First-principles data

When a neutral W vacancy in tetragonal WSi2 [I4/mmm] (under +1% of biaxial strain in the (001) plane, 27-atom cell) is calculated with r²SCAN, the D(E) averaged from about 0.4 eV below to about 0.4 eV above E_F is 0.148 states/eV per atom.

We ran LAK on MoHf₂C₃ [P6₃mc] (remark: doubtful: the average over energy may be far from the value at the Fermi level itself, and can even change the other way) and found that its D(E) averaged from about 0.4 eV below to about 0.4 eV above E_F is 0.644 states/eV per atom.